## CuAuPd$_{3}$(001) slab in C2/c, 4.5 Å film
MS-PBEl results
workfunction: 5.09 eV

## AlCu$_{2}$Y$_{3}$(110) slab in P4/mmm, 4.9 Å film
r²SCAN+D3(BJ)-ATM results
workfunction: 3.20 eV

## Sn$_{3}$AuSb(010) slab in P2$_{1}$/c, 4.5 Å film
DFT (PBEsol) results
workfunction: 4.33 eV

## beta-Co(111) slab, 8.0 Å film
r2SCAN meta-GGA results
workfunction: 5.12 eV
expt.: Co (fcc, Fm-3m): work function 5 eV